r²SCAN+rVV10 gives Mn at an interstitial site in zinc-blende ZnTe (remark: the guest may have taken a host atom's site) a distance from the Mn atom to its nearest neighbour, Zn (charge +1) of 2.50 Å and a distance from the Mn atom to its nearest neighbour, Zn (charge 0) of 2.54 Å.